DFT results

At the LAK level, L12 MnNi₃ (space group Pm3̄m, #221) (remark: doubtful) shows an average Fermi velocity of 4.496 10⁵ m/s.

At the MS-B86bl level, MgSc₂Zr (space group Pmmm, #47) shows an average Fermi velocity of 2.024 10⁵ m/s.

At the AM05 level, AuIn₂ (space group P4/mmm, #123) (on the lattice of PdIn2) (remark: doubtful) shows an average Fermi velocity of 10.87 10⁵ m/s.

At the HISS level, Al₂CuRu (space group R3m, #160) (remark: doubtful) shows an average Fermi velocity of 7.301 10⁵ m/s.

At the HSE06 level, α-Ta2C (space group P-3m1) (+0.8% biaxial strain in the (11-20) plane) (remark: doubtful) shows an average Fermi velocity of 4.468 10⁵ m/s.

According to WC, GaLa₂Y (space group P4/mmm, #123) (on the lattice of La2YSn) has an average Fermi velocity of 2.686 10⁵ m/s.

At the HISS level, In₂SSb (space group P4/mmm, #123) (remark: doubtful) shows an average Fermi velocity of 11.14 10⁵ m/s.

According to optB88-vdW, AlZn₃ (space group C2/m, #12) (+2% biaxial strain in the (010) plane) (remark: doubtful) has an average Fermi velocity of 13.68 10⁵ m/s.

According to LDA, AuPbAs (space group P3m1) (remark: doubtful) has an average Fermi velocity of 9.385 10⁵ m/s.

At the AM05 level, PRhSr (space group P6̄m2, #187) (remark: doubtful) shows an average Fermi velocity of 3.642 10⁵ m/s.

According to rVV10, vulcanite CuTe has an average Fermi velocity of 6.628 10⁵ m/s.

According to r²SCAN, AsBi₂N (space group P4/mmm, #123) (remark: doubtful) has an average Fermi velocity of 4.854 10⁵ m/s.